r²SCAN predicts that ThPd5 [P-62m, no. 189] has a density of 12.14 g/cm³, an energy above competing phases of 10 meV/atom, a cohesive energy of 5.10 eV/atom and a states at Fermi level of 0.27 per eV per atom.